{"compound": "Zn5HgS6", "space_group": "P1", "method": "PET-OMAD-S (machine-learned potential)", "mean atomic volume [Å³/atom]": 18.1}
{"compound": "C4H3BrN2", "space_group": "P2_1/c", "system": "at 2 GPa", "method": "r²SCAN+D4", "electron effective mass m* [m0]": 3.22}
{"compound": "Mg3IrO6", "space_group": "R-3", "system": "-2% biaxial strain in the (0001) plane", "method": "OFR2", "reflectivity R(λ = 589 nm) [%]": 30.94, "n(589 nm)": 1.527, "optical extinction coefficient at a wavelength of 589 nm": 1.568, "n(193 nm)": 1.995, "optical extinction coefficient at a wavelength of 193 nm": 1.353}
{"compound": "SrIrCo", "space_group": "Imma", "method": "LDA", "net spin moment [μB/atom]": 0.51}